Calculated properties

SrZnGa (Imm2), (010) surface plane, 11.3 Å film by r2SCAN → workfunction 3.81 eV
LaPtAuGa2 (Cmme), Ni substituting for Pt, 1 in 6 by PBEsol → substitution energy E_sub 1.07 eV
ZrMoGe (Pnma) by r2SCAN+rVV10 → heat of formation -0.67 eV/atom
LaGa3 (C2/m), (001) surface plane, 20.8 Å film by HSEsol → calculated bandgap 0.00 eV
Cu2GeS3 (Imm2), (010) surface plane, 11.0 Å film by PBEsol → γ_surf 0.39 J/m²
ordered TiPtGe0.6Si0.4 (Imm2) by r2SCAN-L → calculated largest Eg near the Fermi energy 0.975 eV, calculated occupied-unoccupied gap 0.975 eV
V5RhPt4 (P4/mmm), (110) surface plane, 7.6 Å film by vdW-DF3-opt1 → DOS near EF (about ±0.2 eV) 1.368 states/eV per atom
CaIr2B2, film, in (010) orientation,, about 9 Å thick by BLYP → workfunction 3.72 eV
ordered MoS1.5Te0.5 (C2/m), atomically thin sheet, 2 layers by HSE06+D3 → CBM depth below vacuum 4.59 eV
ordered Hf1.5Zr0.5NbN3 (P-6m2), neutral Hf vacancy defect (site 1 of 2), 48-atom cell, from the pure elements by HSE06 (remark: doubtful: it includes the strain energy of another functional's geometry) → formation enthalpy 2.40 eV
NbRuRhAl (P4mm), (110) surface plane, 8.5 Å film by rVV10 → workfunction 4.58 eV
Sr8MgIn2 (Immm), Al replacing In, 1 in 6 by HSE06 (remark: doubtful: it includes the strain energy of another functional's geometry) → substitution energy E_sub 0.85 eV